r2SCAN+rVV10//rev-vdW-DF2 predicts that dissociation of adsorbed Mo(C6H6) into Mo* and C6H6* on Mo(110) (remark: the same calculation in rev-vdW-DF2 missed its lab check) has an ETS − EIS, with the adsorbed reactant as initial state of 0.43 eV.